compound & space group & case & method & result \\
\hline
monoclinic ordered Sc$_{0.5}$Ga$_{0.5}$N & P2/m, No. 10 & biaxially strained by +2.4% in the (100) plane, cell otherwise fixed & r2SCAN & frequency of the lowest Γ-point optical mode (negative values denote imaginary frequencies) -123.9 cm^-1 \\
cubic AuTaZn$_{2}$ & Fm$\bar{3}$m, No. 225 & - & SCAN+rVV10 & density of states within about 0.2 eV of the Fermi energy 0.618 states/eV per atom; average Fermi velocity 3.485 10⁵ m/s \\